DFT results

formula; space group; case; method; E_vac − E_F [eV]
WMoGe₄; Cmmm; (010) facet, 8.2 Å film; LDA; 4.6